Compound	Symmetry	Theory	Formation energy [eV per atom]
BeCdP₄SiSn	I-4, #82	MACE-MPA-0 (machine-learned potential)	-0.19
CaInSn	P6₃/mmc, #194	hybrid DFT (HSE06)	-0.41